| formula | symmetry | system | theory | remark | mean density of states in a window of roughly ±0.4 eV centred on EF [states/eV per atom] |
|---|---|---|---|---|---|
| GaAlNAs | P3m1 | neutral As vacancy (next to 1 Al and 3 Ga), 32-atom cell | DFT-PBE | doubtful | 0.214 |